First-principles data

* (010)-oriented Pb₄SSe₄Sn surface [No. 12], thickness t = 8.5 Å: r²SCAN surface energy 0.26 J m⁻²
* Cr5Al [Cmmm]: GGA-PBEsol (remark: doubtful) bulk modulus B 177 GPa
* (010)-oriented CGe₂Si₂ surface [No. 8], thickness t = 7.2 Å: HSE conduction band minimum below the vacuum level 4.58 eV
* Hf₄PtSe₆Te₄ [No. 156], P substituting for Te (site 4 of 4), 8.33% P-doped: HSE06+D3(BJ) electronic density of states near the Fermi level (within about 0.4 eV) 0.127 states/eV per atom
* (001)-oriented intermetallic Nb₆Mo₅Mn surface [No. 71], thickness t = 20.2 Å: WC calculated energy band gap 0.00 eV
* CsK₂Cu₃Sb₂ (cesium potassium copper antimonide) [No. 166], neutral K interstitial, pure-element reservoirs, 32-atom supercell: GGA-PBEsol (remark: doubtful) formation energy 0.49 eV
* cesium tetraiodoferrate(III) [No. 14]: GGA-PBEsol (remark: not the ground state) largest local spin magnetic moment μ_spin 3.548 Bohr magnetons
* (110)-oriented intermetallic TiNb₄ surface [No. 12], thickness t = 13.0 Å: r²SCAN nearest-neighbor distance averaged over all atoms 2.716 Å, slab thickness between the outermost nuclei 11.76 Å, separation of the closest pair of atoms 2.599 Å
* (101)-oriented intermetallic ScV₂Ga₄ surface [No. 139], thickness t = 12.0 Å: HLE17 electronic density of states near the Fermi level (within about 0.2 eV) 0.844 states/eV per atom
* La₂Ir₃RhGe₄ (lanthanum iridium rhodium germanide) [No. 115], neutral interstitial H atom, pure-element reservoirs, 30-atom supercell: r2SCAN+SOC (remark: doubtful: it includes the strain energy of another functional's geometry) formation energy 0.43 eV
* zirconium disilicide [No. 15], Pb substituting for Si (next to 4 Si and 4 Zr), site fraction 1/20: r²SCAN electronic density of states near the Fermi level (within about 0.4 eV) 0.263 states/eV per atom
* Sc2Ag2HfZrS8 [C2/m]: HSE average volume per atom 22.0 Å3/atom